1. ordered Sn₀.₇₅Si₀.₂₅O₂ in #148, ε_biax = -0.5% in the (0001) plane: LAK calculated energy band gap 2.3 eV
2. rhombohedral GaLaO₃ in #167, ε_biax = -1.2% in the (0001) plane: HSE06@PBE calculated energy band gap 5.1 eV; vs experiment: unstrained GaLaO3 (orthorhombic perovskite, Pnma): band gap 4.4 eV
3. ordered In₀.₅Ga₀.₅As in #5, P4̄m2 ordering: PBEsol+D3(BJ) (remark: doubtful: it includes the strain energy of another functional's geometry) relative energy E_rel (reference: C2 ordering) 6.963 meV per atom
4. Pt1 S10 Sn4 in #164: rev-vdW-DF2 volume per atom 22 Å3/atom
5. Mo2 S1 Se7 W2 in #156, ε_biax = -2.4% in the (0001) plane: optB88-vdW conduction-band effective mass 0.55 m_e
6. Fe7 Mn1 Ni5 Pt1 in #99: MACE-MPA-0 (machine-learned potential) E_f 0.0 eV per atom
7. Fe1 Pd1 Rh2 in #99, in the unit cell of FeCo₂Pd: GGA-PBE electronic DOS in a window of about ±0.2 eV centered on the Fermi energy 1.226 states/eV per atom, average vF 3.195 10⁵ m/s, near-EF spin polarization -4.33 %, maximum atom-resolved spin moment 2.565 μ_B, directionally averaged bare plasma frequency 6.232 eV, basal-plane Drude plasma energy ħω_p 6.786 eV
8. scandium mononitride in #187: GGA-PBE E_f -1.4 eV per atom; vs experiment: ScN (Fm-3m): formation enthalpy -285 kJ/mol (298 K)